Ag2CuAl (P4/mmm) was studied in vdW-DF-cx, where its electronic density of states near the Fermi level (within about 0.4 eV) equals 0.294 states/eV per atom.

Fe3GaSb2 (P6/mmm) was studied in HSE06 hybrid DFT, where its electronic density of states near the Fermi level (within about 0.4 eV) equals 0.411 states/eV per atom and its largest local spin magnetic moment μ_spin equals 3.070 Bohr magnetons.